## intermetallic NbAl5 (P-62c)
PBEsol results
Allen–Dynes logarithmic average frequency: 21.2 meV
intrinsic London penetration depth: 77 nm
clean-limit coherence length: 36 nm
relative width of the superconducting gap distribution on the Fermi surface: 26 %
λ⟨ω²⟩: 485 meV²